Computed values

Mg<sub>4</sub>PCl<sub>5</sub> (space group P-62m); PBE; calculated lowest direct bandgap: 2.689 eV
MgInAlO4 (space group R3m); PBE; elastic stiffness coefficient c<sub>13</sub>: 106.1 GPa; elastic stiffness coefficient c<sub>33</sub>: 252.4 GPa; elastic stiffness coefficient c<sub>44</sub>: 69.89 GPa; Hill-averaged Poisson ratio: 0.313; isotropic aggregate V<sub>P</sub>: 7.163 km s⁻¹; transverse acoustic velocity v<sub>T</sub> in polycrystalline form: 3.736 km s⁻¹
GaSc<sub>5</sub>N<sub>6</sub> (space group P-6m2); GW (G₀W₀@PBE); calculated lowest direct bandgap: 2.370 eV
LaZn<sub>2</sub>Pt<sub>3</sub> (space group Cmmm); PBE; volume: 18.6 Å³ per atom
GeCSi<sub>2</sub>O<sub>8</sub> (space group P3), pressure: 15 GPa; PBE; relative volume change: -14.78 %
LaLuTa2O8 (space group C2), +1% biaxial strain in the (001) plane; PET-OMat-S+D3(BJ) (machine-learned potential); strain energy: 1.732 meV atom⁻¹; mean in-plane normal stress in the tension-positive convention: 2.061 GPa
InAlO<sub>3</sub> (space group P6<sub>3</sub>/mmc); PW91; calculated band gap: 2.38 eV
LiMgPdHg (space group F-43m); PBEsol (remark: doubtful); lowest optical phonon frequency at Γ (imaginary shown as negative): 123.0 cm^-1
ordered W<sub>0.5</sub>Mo<sub>0.5</sub>S<sub>2</sub>, two-dimensional (2D) nanosheet, biaxial in-plane strain ε = +0.75%; PBE; IP: 5.81 eV
InAlPSb (space group P3m1), biaxially strained by -3% in the (11-20) plane; LDA; density of states N(E) averaged over approximately E<sub>F</sub> ± 0.2 eV: 0.102 states/eV per atom
ordered NaCl<sub>0.6</sub>I<sub>0.4</sub> (space group C2/m); HSE06@PBE; calculated band gap: 4.37 eV
face-centered cubic Rh; GFN1-xTB (tight binding); arithmetic mean of the Voigt and Reuss shear moduli: 88.99 GPa; E<sub>Hill</sub>: 231.6 GPa; elastic stiffness coefficient c<sub>11</sub>: 302.7 GPa; elastic stiffness coefficient c<sub>12</sub>: 139.5 GPa; elastic stiffness coefficient c<sub>44</sub>: 94.29 GPa; Hill-averaged Poisson ratio: 0.301; vs measured: shear modulus 153 GPa, Young's modulus 386 GPa (fcc), C11 413 GPa (single crystal), C12 194 GPa (single crystal), C44 184 GPa (single crystal), Poisson's ratio 0.26 (fcc, 298 K, annealed)